Simulation summary

PET-OMAD-S (machine-learned potential) run on AlInCu2Se4 [I-4, #82] finished: bulk modulus = 65 GPa